Simulation summary

With r2SCAN+rVV10, we obtain for an M-phase (P21/c) Hf<sub>0.5</sub>Zr<sub>0.5</sub>O<sub>2</sub> (-111) film with 5 layers of metal ions and vacuum on both sides (Hf and Zr in alternate planes, with 4 × (O added as a peroxide) on each face per 44 Å² cell) (remark: not checked against measurements; rough) an E(triplet) − E(singlet) of 3.5 eV.